Computed values

Crystal	Space group	System	Method	Remark	Gallium-69 contact hyperfine constant [MHz]	Anisotropic part (A∥ − a<sub>iso</sub>)/2 of the ⁶⁹Ga hyperfine interaction [MHz]
monoclinic gallium sesquioxide	-	Hf<sub>Ga</sub>-Zn<sub>Ga</sub> pair, charge +1, spin 1/2, on the Ga site with 4 O at a mean 1.84 Å and the Ga site with 6 O at a mean 2.00 Å, about C1 symmetry, nucleus: Ga with 4 O at 1.81 to 1.90 Å, 1.9 Å from the atom with the most spin	PBEsol on HSE06 geometries	the isotropic part lacks core polarization	-51.5	-1.19
α-gallium mononitride	-	K<sub>Ga</sub> center, charge +1, spin 3/2, about Cs symmetry, nucleus: Ga with 4 N at 1.92 to 1.94 Å, 1.94 Å from the atom with the most spin, mean of 4 alike	PBEsol on HSE06 geometries	a state with opposed spins is lower; the ground state is unsure; the isotropic part lacks core polarization	-24.4	0.68
zinc-blende gallium monoarsenide	-	Ir<sub>i</sub> center, charge +2, spin 1/2, about Cs symmetry, nucleus: Ga with 1 Ir at 2.43 Å, 3 As at 2.66 to 2.74 Å and 3 Ga at 2.67 to 2.70 Å, part of the defect, 2.43 Å from the atom with the most spin	PBEsol on HSE06 geometries	the isotropic part lacks core polarization	-20.2	1.91
zinc-blende gallium monophosphide	F-43m, no. 216	As<sub>Ga</sub> center, charge -1, spin 1/2, about C3v symmetry, nucleus: Ga with 4 P at 2.35 to 2.36 Å, 6.97 Å from the atom with the most spin, mean of 3 alike	r²SCAN on HSE06 geometries	the isotropic part lacks core polarization; in a test radical the isotropic part was over 25% off the all-electron value	30.7	1.18